DFT results

HfGeO₄ (space group I4̄m2) was studied in PBEsol, where its CBM effective mass equals 0.51 m0. Ga₅Al₃S₈ (space group P3m1) was studied in PBE+D3(BJ), where its CBM effective mass equals 0.67 m0. KNaMg₂As₂ (space group P4mm) (under biaxial strain of +1.5% in the (100) plane) was studied in PBEsol, where its CBM effective mass equals 0.12 m0. Within PBE, MgCdTe₂ (space group R3m) is found to have a CBM effective mass of 0.12 m0. PbZnSeTe (space group R3m) was studied in PBE+D3(BJ), where its CBM effective mass equals 0.34 m0. Cs₄RhCuC₄ (space group P3̄m1) was studied in vdW-DF, where its CBM effective mass equals 0.51 m0. Within PBEsol, Pd₃Nb₂Se₈ (space group Pbam) (6 GPa) (remark: doubtful: the gap is so narrow that the bands may be inverted) is found to have a CBM effective mass of 0.44 m0. Within WC, Ruddlesden–Popper Na₂La₂Ti₃O₁₀ (2 GPa) is found to have a CBM effective mass of 0.57 m0. In₅YN₆ (space group P31m) was studied in SCAN, where its CBM effective mass equals 0.11 m0. Within LDA, Ge₄SSe₂Te (space group Pm) (remark: doubtful) is found to have a CBM effective mass of 0.24 m0. Within LAK, MgSnO₂ (space group P2₁/m) is found to have a CBM effective mass of 0.67 m0. Cu₂GaAlO₄ (space group P3̄m1) was studied in AM05, where its CBM effective mass equals 0.55 m0. Within PBE, InAl4BN6 (space group P3m1) (remark: doubtful) is found to have a CBM effective mass of 0.43 m0. AgLi2F3 (space group Immm) (at 4.5 GPa) was studied in r2SCAN+D3(BJ), where its CBM effective mass equals 0.71 m0. Within rev-vdW-DF2, HfTiO₄ (space group P4̄2₁m) (-0.5% [100] uniaxial strain) (remark: doubtful) is found to have a CBM effective mass of 4.12 m0. Within PBE, K₂Au₄CdS₄ (space group Ibam) (under biaxial strain of +1% in the (010) plane) (remark: doubtful) is found to have a CBM effective mass of 0.50 m0. W₄S₇Te (space group Cm) was studied in vdW-DF2, where its CBM effective mass equals 0.57 m0. Within LDA, Sc₃AlO₆ (space group R3̄) is found to have a CBM effective mass of 2.28 m0. CsCu₂Br₃ (space group Cmcm) was studied in PBE, where its CBM effective mass equals 0.35 m0. Pb2InNbO6 (space group P4/mmm) was studied in PBE, where its CBM effective mass equals 0.43 m0. Within LAK, Ge₂SnN₄ (space group Pm) is found to have a CBM effective mass of 0.22 m0. CdZnCl₄ (space group C2/m) was studied in PBE, where its CBM effective mass equals 0.38 m0. Within LDA, TiZrO₄ (space group R3̄m) (remark: doubtful) is found to have a CBM effective mass of 1.65 m0. Within PBEsol, GeSi₅N₈ (space group I4̄) is found to have a CBM effective mass of 0.64 m0.